First-principles data

Crystal & System & Method & Remark & Gas-phase electronic part of the Gibbs energy barrier at 25 °C [kJ/mol] & Continuum solvation part of the Gibbs energy barrier at 25 °C [kJ/mol] & Zero-point part of the Gibbs energy barrier at 25 °C [kJ/mol] & Thermal enthalpy part of the Gibbs energy barrier at 25 °C [kJ/mol] & Entropic (-TΔS) part of the Gibbs energy barrier at 25 °C [kJ/mol] \\
\hline
aqueous cleavage of the Si-O bond of Si(OH)2(O⁻)-OSiH3 (a cluster model of SiO2 in an alkali) by acid hydrolysis with H3O⁺ & 1 M etchant, 3 more waters treated explicitly, associative channel & ωB97M-V/SMD//B3LYP-D4 & this method missed its lab check & 44.3 & 15.4 & 6.4 & -6.3 & 15.5 \\
cleavage of the Si–O bond by HCl in water for the Si(OH)$_2$F-OSiH$_3$ cluster model of SiO$_2$ & direct mechanism with no adduct intermediate, 3 additional explicit waters, preformed etchant complex at 1 mol/L & ωB97M-V/SMD//B3LYP-D4 & this method missed its lab check & -51.2 & 83.8 & 4.6 & 3.9 & 43.8 \\
aqueous cleavage of the Si-Cl bond of Si(OSiH3)3-Cl (a cluster model of SiO2 with leftover Cl) by F⁻ & 1 M etchant, 3 more waters treated explicitly, associative channel & ωB97M-V/SMD//B3LYP-D4 & this method missed its lab check; rough, as its top isn't a saddle & -43.4 & 13.6 & 11.4 & -1.0 & 62.8 \\
H$_2$PO$_4$⁻-induced splitting of the Si–N bond of the water-solvated silicon nitride cluster Si(NH$_2$)$_3$-NHSiH$_3$ & 1 M etchant, 3 more waters treated explicitly, associative channel & ωB97M-V/SMD//B3LYP-D4 & this method missed its lab check; probably overstates the barrier, as another protonated group would leave first; ωB97M-V's Si-N barriers are far below those from measured etch rates & 39.0 & 16.9 & -8.7 & 0.2 & -2.2 \\
reaction of the OH⁻ anion with SiF$_3$–OSi(OH)F$_2$ (model compound for SiO$_2$) that cleaves the Si–O linkage in water & 1 M etchant, 3 more waters treated explicitly, associative channel & ωB97M-V/SMD//B3LYP-D4 & this method missed its lab check & 113.8 & -49.6 & -9.7 & -5.4 & 12.5 \\
H$_3$PO$_4$-induced splitting of the Si–N bond in a water-solvated silicon nitride cluster (Si(OH)$_3$-NHSiH$_3$) & 1 M etchant, 3 more waters treated explicitly, associative channel & ωB97M-V/SMD//B3LYP-D4 & this method missed its lab check; ωB97M-V's Si-N barriers are far below those from measured etch rates & -66.8 & 30.3 & 17.4 & -6.5 & 68.2 \\
Si–N bond-breaking step in wet etching of silicon nitride by aqueous F⁻ (SiH-NH at one corner of a Si$_4$(NH)$_6$ cage cluster, H at the others) & 1 M etchant, 3 more waters treated explicitly, associative channel & ωB97M-V/SMD//B3LYP-D4 & this method missed its lab check; ωB97M-V's Si-N barriers are far below those from measured etch rates & -65.2 & 40.0 & 16.5 & -4.9 & 66.6 \\
oxidation by aqueous H$_2$O$_2$ of the Si–Si bond in silicon modeled as a Si(OH)$_3$–SiH$_3$ cluster & no extra waters treated explicitly, 1 molar etchant, oxidation in multiple steps & ωB97M-V/SMD//B3LYP-D4 & this method missed its lab check & 81.0 & -4.6 & 1.4 & -3.2 & 47.1 \\
cleavage of the Al–Sb bond by HBr in water for the Al(OH)$_2$(H$_2$O)-SbH$_2$ cluster model of AlSb & 3 additional explicit water molecules, 1 M preassociated etchant, incoming ligand binds to the metal first & ωB97M-V/SMD//B3LYP-D4 & this method missed its lab check; the metal has fewer neighbors than in many solids, so may react far more easily than its film; the metal may hold too few waters; ωB97M-V's barriers on metals are below measured ones & 69.9 & -28.1 & -4.0 & -0.9 & 2.6 \\
aqueous-phase H$_2$O$_2$ oxidation of the Ge-H bond in the Ge(GeH$_3$)$_2$(OH)-H cluster model of Ge & 3 extra explicit waters, c(etchant) = 1 mol/L, oxidation in one step & ωB97M-V/SMD//B3LYP-D4 & this method missed its lab check; B3LYP-D4 and ωB97M-V disagree, so the saddle may be misplaced; probably too high, as this functional overestimates saddles with a long O-O bond; ωB97M-V's barriers for Ge and SiGe are far above those from measured etch rates & 56.5 & 47.2 & -3.0 & 0.4 & 52.5 \\
wet-chemical Si-Si bond oxidation by aqueous peracetic acid in a SiH$_2$(OH)-SiH(SiH$_3$)$_2$ cluster representing silicon & stepwise oxidation mechanism, 3 additional explicit waters, etchant concentration 1 mol/L & ωB97M-V/SMD//B3LYP-D4 & this method missed its lab check & 50.3 & -22.9 & 0.9 & 1.5 & 50.9 \\
Ge–Ge bond scission by HF$_2$⁻ in water for the germanium model cluster Ge(GeH$_3$)$_3$–GeH$_3$ & explicit solvation by 3 extra waters, 1 molar etchant, direct channel, not via an adduct & ωB97M-V/SMD//B3LYP-D4 & this method missed its lab check; ωB97M-V's barriers for Ge and SiGe are far above those from measured etch rates & 105.8 & 31.3 & -15.0 & 5.2 & 42.3 \\
aqueous cleavage of the B-O bond of B(OH)2-OSi(OH)3 (a cluster model of borosilicate glass) by water (helped by F⁻) & 1 M etchant, 3 more waters treated explicitly, associative channel & ωB97M-V/SMD//B3LYP-D4 & this method missed its lab check & -97.5 & 62.5 & 10.3 & -8.4 & 74.3 \\
cleavage of the Si–O bond of Si(OSiH$_3$)$_2$(CH$_3$)–OSiH$_3$, a molecular model of a low-κ organosilicate dielectric, by HF together with H$_3$PO$_4$ in water & 3 extra explicit H2O, [preassociated etchant] = 1 M, associative mechanism & ωB97M-V/SMD//B3LYP-D4 & this method missed its lab check & -33.3 & 37.0 & 10.0 & -1.9 & 62.6 \\
H$_3$O⁺-mediated Sc–N bond hydrolysis in Sc(OH)$_2$(H$_2$O)–NHSc(OH)$_2$(H$_2$O) (ScN cluster model) in aqueous solution & explicit solvation by 3 extra waters, 1 molar etchant, hydrolytic mechanism & ωB97M-V/SMD//B3LYP-D4 & this method missed its lab check; the metal has fewer neighbors than in many solids, so may react far more easily than its film; the metal may hold too few waters; ωB97M-V's barriers on metals are below measured ones; forms with a further bridge, which can be much lower, were left out & 39.0 & 12.9 & 3.1 & -4.9 & 9.9 \\
aqueous Ge-H bond breaking on germanium (Ge(GeH$_3$)(OH)$_2$-H cluster) with HF as the etching species & 1 M etchant, 3 more waters treated explicitly, associative channel & ωB97M-V/SMD//B3LYP-D4 & this method missed its lab check; ωB97M-V's barriers for Ge and SiGe are far above those from measured etch rates & 28.5 & 38.1 & 0.5 & -1.0 & 53.3 \\